DFT results

Task: estimate the HSE06 result for an O vacancy with added F near the interface of amorphous ZrO2 on amorphous Al2O3 (5.2 Å into the amorphous Al2O3 from interface 1) (remark: one site in one model; a metastable level; the glass itself may hold the carrier; involves a charge at which the stack's own anions bond to each other; this method missed its lab check).
Answer: transition level above valence band of amorphous ZrO2 (+3/+2) 0.90 eV